compound & symmetry & theory & remark & formation enthalpy [eV atom⁻¹] \\
\hline
Ca$_{2}$CdZnO$_{2}$S$_{2}$ & P3m1 & LDA & - & -2.1 \\
Ag2AuIn4 & C2/m & optB88-vdW & doubtful: it includes the strain energy of another functional's geometry & 0.0 \\
Ta$_{4}$Ru$_{3}$Co & I4/mmm & SevenNet-0 (machine-learned potential) & - & -0.3 \\
Nb$_{8}$CuNi$_{3}$Pt$_{12}$ & R-3m & vdW-DF-cx & doubtful: it includes the strain energy of another functional's geometry & -0.3 \\
Co$_{3}$Ag$_{7}$ & C2/m & PBEsol & - & 0.4 \\
ZnHg$_{3}$Te$_{4}$ & Amm2 & PBEsol & - & -0.2 \\
HfTiW$_{2}$Si$_{4}$ & Pmmm & AM05 & doubtful: it includes the strain energy of another functional's geometry & -0.3 \\
C$_{5}$H$_{12}$S$_{4}$ & I-4 & HSE06 & doubtful: it includes the strain energy of another functional's geometry & -0.1 \\
Sn$_{2}$H$_{7}$N$_{3}$O$_{2}$ & P-1 & r²SCAN+D3(BJ) & - & 0.0 \\
TiRuNi$_{3}$Si$_{3}$ & Amm2 & OFR2 & doubtful: it includes the strain energy of another functional's geometry & -0.5 \\
YbPt$_{5}$ & Cm & PET-OMat-S (machine-learned potential) & - & -0.6 \\
PbVO$_{2}$H & P4/mmm & r2SCAN & - & -1.4 \\
PbSrNBr & R3m & LDA & - & -1.0 \\
MgTi$_{4}$Co$_{5}$ & P4/mmm & r2SCAN & doubtful & -0.4 \\
C$_{8}$H$_{4}$Cr$_{2}$S$_{8}$P$_{2}$ & Cmce & HSE06 & doubtful: it includes the strain energy of another functional's geometry & 0.5 \\
CdHg$_{2}$S$_{3}$ & Cc & SevenNet-0 (machine-learned potential) & - & -0.3 \\
Cd$_{2}$MnPN$_{4}$ & Fmm2 & PBEsol & - & -0.1 \\
Cs2N3Br & P4/mbm & HSE06 & doubtful: it includes the strain energy of another functional's geometry & -0.7 \\
SbAlBr$_{6}$ & C2/m & r²SCAN+D3(BJ) & - & -1.2 \\
Cd$_{4}$AtI$_{7}$ & Cm & rVV10 & - & -0.9 \\
C2H6IP & Pbca & rVV10 & - & -0.2 \\
Cr$_{2}$Ru$_{5}$Rh$_{5}$ & Pmmm & MS2 & doubtful: it includes the strain energy of another functional's geometry & 0.1 \\
InAl$_{5}$As$_{3}$P$_{3}$ & P3m1 & LDA & - & -0.5 \\
Rh$_{3}$P$_{2}$ & P-4m2 & vdW-DF-cx & doubtful: it includes the strain energy of another functional's geometry & -0.7 \\
VMo$_{3}$S$_{7}$Se & P3m1 & r2SCAN & doubtful: it includes the strain energy of another functional's geometry & -1.0 \\
Rh$_{4}$Sb$_{4}$SeS$_{3}$ & R3 & r2SCAN & - & -0.7 \\
Cr$_{2}$WCo$_{5}$ & Cmmm & r2SCAN & doubtful & 0.3 \\
CaBi$_{3}$Fe$_{3}$TiO$_{12}$ & R3 & BEEF-vdW & doubtful: it includes the strain energy of another functional's geometry & -1.7 \\
Cu$_{2}$CdSiSeS$_{3}$ & P1 & LDA & doubtful: it includes the strain energy of another functional's geometry & -0.5 \\
Sc$_{2}$AsS & R-3m & HSE06 & - & -1.8 \\
InGa$_{2}$AuP$_{4}$ & P-42m & r2SCAN & - & -0.2 \\
SrTiPb$_{2}$O$_{6}$ & P4mm & r2SCAN & - & -2.2 \\